{"compound": "InGaAl2P4", "space_group": "No. 82", "system": "Cd_Al (site 2 of 2), 1/10 substitution", "method": "HSE", "calculated largest E_g near the Fermi energy [eV]": 2.204, "calculated ε(lowest unoccupied) − ε(highest occupied) [eV]": 0.000}
{"compound": "silicon dioxide (SiO2)", "space_group": "No. 141", "measured": "SiO2 (quartz, P3121): band gap 9.0 eV (approximate)", "method": "DD-PBE0", "calculated largest E_g near the Fermi energy [eV]": 11.04, "calculated ε(lowest unoccupied) − ε(highest occupied) [eV]": 11.04}
{"compound": "ferroelectric LiNbO3", "space_group": "R3c", "system": "Bi substituting for Nb, 1 in 8", "measured": "undoped LiNbO3 (ferroelectric, R3c): optical gap 3.78 eV (direct, optical absorption)", "method": "HSE", "calculated largest E_g near the Fermi energy [eV]": 3.437, "calculated ε(lowest unoccupied) − ε(highest occupied) [eV]": 3.437}
{"compound": "K2PbSeTe", "space_group": "No. 11", "system": "(010)-oriented surface, 11.3 Å slab", "method": "r²SCAN", "E_surf [J/m²]": 0.23}
{"compound": "MgCd5Te6", "space_group": "P2", "system": "neutral Mg-on-Cd antisite (site 1 of 3), 24-atom cell", "method": "DSH", "calculated largest E_g near the Fermi energy [eV]": 2.249, "calculated ε(lowest unoccupied) − ε(highest occupied) [eV]": 2.249}
{"compound": "Hf2Se3", "space_group": "P21/m", "system": "(110) surface, 12.7 Å film", "method": "GGA-PBEsol", "remark": "doubtful: the cell's symmetry or starting geometry may have kept it from a lower structure", "E_surf [J/m²]": 1.38}
{"compound": "weberite-type Y3TaO7", "space_group": "No. 20", "method": "HSE", "calculated band-gap energy [eV]": 5.09}
{"compound": "L21 Ni2CuSb", "system": "(110)-oriented surface, 8.3 Å slab", "method": "r2SCAN+rVV10", "E_surf [J/m²]": 1.31}
{"compound": "Mo2VO6", "space_group": "No. 136", "system": "(001)-oriented surface, 8.3 Å slab", "method": "BEEF-vdW", "remark": "doubtful: the cell's symmetry or starting geometry may have kept it from a lower structure", "density of states N(E) averaged over approximately E_F ± 0.2 eV [states/eV per atom]": 0.489, "spin polarization near E_F [%]": 41.31, "maximum site-projected spin moment [μB]": 1.462}
{"compound": "LaYPt2", "space_group": "No. 38", "system": "Ca_La, 1/6 substitution", "method": "PET-OMAD-S (machine-learned potential)", "substitutional energy [eV]": 0.58}
{"compound": "Zr3GaO", "space_group": "No. 63", "system": "neutral Ga_Zr (15-fold site), 30-atom supercell, referenced to the pure elements", "method": "BEEF-vdW", "remark": "doubtful: it includes the strain energy of another functional's geometry", "formation enthalpy [eV]": 1.17}
{"compound": "Co8Pt", "space_group": "No. 139", "method": "GGA-PBEsol", "cell volume per atom [Å3/atom]": 11.0}